Relaxed structures from a DFT study of the reaction HI* → H* + I* on Mo(110) precovered with 4.5 N(CH3)2 per nm²

They can include metastable forms and reference structures, such as a clean host or a free molecule. Learned potentials proposed many of the starting structures, and made any amorphous part.

A slab (C10H30Mo64N5), relaxed in rev-vdW-DF2 with the first 32 atoms held:
109
Lattice="10.9074 0 0 -3.6358 10.2836 0 0 0 22.5" pbc="T T F"
Mo 0 0 6
Mo 2.727 0 6
Mo 5.454 0 6
Mo 8.181 0 6
Mo -0.909 2.571 6
Mo 1.818 2.571 6
Mo 4.545 2.571 6
Mo 7.272 2.571 6
Mo -1.818 5.142 6
Mo 0.909 5.142 6
Mo 3.636 5.142 6
Mo 6.363 5.142 6
Mo -2.727 7.713 6
Mo 0 7.713 6
Mo 2.727 7.713 6
Mo 5.454 7.713 6
Mo 0.909 1.285 8.226
Mo 3.636 1.285 8.226
Mo 6.363 1.285 8.226
Mo 9.089 1.285 8.226
Mo 0 3.856 8.226
Mo 2.727 3.856 8.226
Mo 5.454 3.856 8.226
Mo 8.181 3.856 8.226
Mo -0.909 6.427 8.226
Mo 1.818 6.427 8.226
Mo 4.545 6.427 8.226
Mo 7.272 6.427 8.226
Mo -1.818 8.998 8.226
Mo 0.909 8.998 8.226
Mo 3.636 8.998 8.226
Mo 6.363 8.998 8.226
Mo 4.527 2.581 10.441
Mo 0.93 5.132 10.446
Mo 3.651 5.134 10.437
Mo 2.722 7.731 10.447
Mo 5.445 7.718 10.447
Mo 1.784 2.6 10.47
Mo 7.256 2.589 10.478
Mo 9.964 2.608 10.483
Mo -1.781 5.105 10.491
Mo 6.39 5.114 10.472
Mo -0.026 7.74 10.481
Mo 8.158 7.729 10.467
Mo -3.607 10.254 10.482
Mo -0.889 10.267 10.456
Mo 1.834 10.276 10.453
Mo 4.559 10.273 10.455
Mo 0.901 1.304 12.531
Mo 3.608 1.292 12.52
Mo 6.382 1.251 12.536
Mo -0.908 6.409 12.54
Mo 1.811 6.447 12.529
Mo 7.299 6.418 12.532
Mo 4.551 6.451 12.534
Mo 9.107 1.273 12.552
Mo 3.657 8.994 12.61
Mo 2.745 3.827 12.671
Mo 5.404 3.877 12.656
Mo 0.926 8.958 12.682
Mo 6.36 9.048 12.702
Mo 0.012 3.87 12.934
Mo 8.107 3.87 12.931
Mo -1.797 9.002 12.896
N 6.41 3.675 14.537
N 1.676 4.134 14.525
N 7.569 8.859 14.507
N -0.22 9.202 14.506
H 3.519 1.085 14.637
N 9.498 3.704 14.604
H 1.696 6.318 14.617
H 6.712 1.535 14.716
H 7.579 6.721 14.699
H 9.257 1.572 14.806
H 0.392 0.627 14.979
H 5.798 5.661 14.989
H -1.423 5.763 15.064
H -0.217 7.166 15.062
H 1.682 2.114 15.153
C 1.931 5.404 15.213
C 3.616 0.16 15.251
C 6.278 2.409 15.263
C 7.409 7.641 15.298
C 9.485 2.478 15.407
H 5.22 2.209 15.494
C 1.916 3.108 15.549
C 5.938 4.696 15.49
H 2.987 5.484 15.53
C -0.057 8.149 15.515
C -3.442 9.952 15.476
C -1.424 4.796 15.581
H 4.621 0.171 15.71
H 6.397 7.593 15.741
H -0.457 2.308 15.906
H 2.975 3.11 15.876
H 4.96 4.394 15.913
H 0.965 8.17 15.946
H 6.451 9.997 15.922
H 2.865 0.281 16.058
H 1.294 5.517 16.114
H 8.151 7.587 16.12
H 6.822 2.43 16.228
H 8.716 2.538 16.195
H -0.546 4.74 16.25
H 8.582 4.749 16.219
H 6.635 4.822 16.343
H -0.774 8.287 16.35
H -2.717 9.816 16.303
H 1.3 3.299 16.452
